{"formula": "amorphous SiO2 with 4.1 OH per nm²", "case": "band of the antisymmetric C-H stretch of CH3 bonded to C (2 modes per cell) at the reacting site after the step O-H* + O-Si(nPr)Cl2* → (O)2Si(nPr)Cl* + HCl (earlier: Si(nPr)Cl3 binds at O-H and loses Cl as HCl), 1.5 nm² cell", "xc": "rev-vdW-DF2", "remark": "such values missed their lab check in r2SCAN+rVV10; one small patch, and a learned potential made the glass; the product may have lower forms", "intensity-weighted mean harmonic frequency [cm^-1]": 3010}